Computed values

| crystal | space group | system | theory | remark | result |
|---|---|---|---|---|---|
| AlN | P63mc | N vacancy at the threading screw (c-type) dislocation, Burgers vector [0001], line along [0001], lowest core structure found, one defect per 10.0 Å of line | DFT (r2SCAN) | - | lowest-energy site to core center distance (q = +1) 1.0 angstrom; excess Voronoi volume of its most stable site in the clean dislocation core, for charge state +1 4.0 % |
| silicon carbide | #186 | V_Si in the C core of the 90° basal-plane Shockley partial dislocation, 4H polytype, Burgers vector 1/3⟨1-100⟩, line along ⟨11-20⟩, glide plane (0001), core structure: glide set, with the single-period reconstruction, one defect per 12.3 Å of line | DFT (r2SCAN) | a neighbour fills the vacancy at the core or in the bulk | lowest-energy site to core center distance (q = 0) 0.8 angstrom; excess Voronoi volume of its most stable site in the clean dislocation core, for charge state 0 2.1 % |
| iridium | #225 | Ir on an interstitial site at the 90° (edge) 1/2⟨110⟩ dislocation, b = 1/2⟨110⟩, line direction ⟨112⟩, slip plane (111), defect spacing of 9.4 Å along the line | DFT-PBEsol | - | distance of the lowest-energy site from the dislocation core centre 1.7 angstrom; excess Voronoi volume of its most stable site in the clean dislocation core 5.1 % |
| carbon | #227 | C vacancy in the core of an undissociated 60° dislocation, Burgers vector 1/2⟨110⟩, line along ⟨110⟩, glide plane (111), core structure: glide set, with a 5/7 ring and its core atoms paired along the line, one defect per 10.1 Å of line | DFT (r2SCAN) | - | lowest-energy site to core center distance (q = 0) 2.6 angstrom; excess Voronoi volume of its most stable site in the clean dislocation core, for charge state 0 -0.3 % |
| gallium(III) arsenide | #216 | Ga vacancy at the As-core 30° Shockley partial, Burgers vector 1/6⟨112⟩, line along ⟨110⟩, glide plane (111), core structure: glide set, with its core atoms paired along the line, one defect per 16.0 Å of line | DFT (r2SCAN) | - | lowest-energy site to core center distance (q = -2) 2.3 angstrom; excess Voronoi volume of its most stable site in the clean dislocation core, for charge state -2 8.0 % |
| silicon | #227 | Si interstitial at the 90° Shockley partial dislocation, Burgers vector 1/6⟨112⟩, line along ⟨110⟩, glide plane (111), core structure: glide set, with the double-period reconstruction, one defect per 15.4 Å of line | DFT (r2SCAN) | - | lowest-energy site to core center distance (q = 0) 0.2 angstrom; excess Voronoi volume of its most stable site in the clean dislocation core, for charge state 0 0.8 % |
| germanium | #227 | Ge interstitial at the 90° Shockley partial dislocation, Burgers vector 1/6⟨112⟩, line along ⟨110⟩, glide plane (111), core structure: glide set, with the double-period reconstruction, one defect per 16.1 Å of line | DFT (r2SCAN) | - | lowest-energy site to core center distance (q = 0) 0.2 angstrom; excess Voronoi volume of its most stable site in the clean dislocation core, for charge state 0 1.4 % |
| copper | #225 | Cu monovacancy at a 90° (edge) 1/2⟨110⟩ dislocation, b = 1/2⟨110⟩, line direction ⟨112⟩, slip plane (111), defect spacing of 8.7 Å along the line | DFT-PBEsol | - | distance of the lowest-energy site from the dislocation core centre 4.8 angstrom; excess Voronoi volume of its most stable site in the clean dislocation core -2.5 % |